First-principles data

Q: What does GGA-PBE give for ZrSiN2O (Cc)?
A: The calculated energy gap is 3.40 eV.

When HfO2 (phase not stated) is measured, the band gap is 5.6 eV (approximate, gate dielectric).
Q: What does HSE06@PBE give for rutile HfO2 (P42/mnm)?
A: The calculated energy gap is 5.85 eV.